formula & case & functional & remark & mixing energy relative to isostructural HfSn₂S₆ and HfMo₂S₆ sheets [meV per atom] \\
\hline
MoSnHfS₆ & two-dimensional (2D) nanosheet & revPBE & doubtful: it includes the strain energy of another functional's geometry & 19.93 \\